According to RPA@r²SCAN, Ti4AuAsO2 (P-6m2, #187) has a formation energy of -1.51 eV per atom. At the r²SCAN level, Hf4SnC3 (P63/mmc, #194) shows a formation energy of -1.05 eV per atom. According to LDA, Sc2SnGeO5 (P3m1, #156) (remark: doubtful: it includes the strain energy of another functional's geometry) has a formation energy of -2.46 eV per atom. At the SevenNet-l3i5 (machine-learned potential) level, YCu2AlGa (I4mm, #107) shows a formation energy of -0.42 eV per atom. According to vdW-DF3-opt1, InSeBr (P3m1, #156) has a formation energy of -0.78 eV per atom. At the GGA-PBEsol level, AgAu (Pmma, #51) shows a formation energy of -0.05 eV per atom. In the lab, Ag0.5Au0.5 (alloy, Fm-3m) shows a formation enthalpy of -0.95 kcal/mol (solid solution). According to HSE06, ordered Mg0.75Zn0.25Se0.25S0.5Te0.25 (C2, #5) has a formation energy of -1.22 eV per atom. According to RPA@r²SCAN, ScGaAl2N4 (Cm) has a formation energy of -1.33 eV per atom.